First-principles data

KLiS (P4/nmm, No. 129) by r²SCAN shifted to the HSE06 gap → long-wavelength limit of the optical refractive index n∞ 1.89, electronic contribution to the dielectric constant 3.56, 589 nm refractive index 1.94, double refraction at long wavelengths 0.015, birefringence at a wavelength of 589 nm 0.019, νd 22
GdPSeS3 (P21/m) by r²SCAN+rVV10 shifted to the HSE06 gap → long-wavelength limit of the optical refractive index n∞ 2.42, electronic contribution to the dielectric constant 5.84, 589 nm refractive index 2.55, double refraction at long wavelengths 0.133, birefringence at a wavelength of 589 nm 0.165, optical absorption edge at 1 μm⁻¹ (direct transitions only) 3.10 eV